First-principles data

* BaMgS2O7 [Ama2]: PBE (remark: doubtful) electron effective mass 0.73 m₀
* SiMoN₂F₄ [Amm2]: PW91 (remark: doubtful) electron effective mass 2.13 m₀